Formula, Space group, System, Method, Remark, "Defect formation energy of dissolved Na, chemical potentials fixed by bulk Na and bulk Pt [eV]"
cubic platinum dialuminide, "Fm-3m, cubic", Na incorporated on the Pt sublattice, r2SCAN, not checked against measurements, 4.63